When the band of the N-C stretch of CH3 bonded to N (mixed with the C-C stretch of CH3 bonded to C; the lower in wavenumber of 2 such; one mode per cell) at the reacting site after the step N-H* + Hf(NEtMe)4 → N-Hf(NEtMe)3* + HNEtMe on (101) surface of α-cristobalite SiO2 with 4.9 NH2 groups per nm² (simulation cell of 1.6 nm²) is calculated with DFT-PBEsol (remark: one of several forms of this termination; the product may have lower forms), the average length of the bonds undergoing the stretching vibration is 1.450 Å.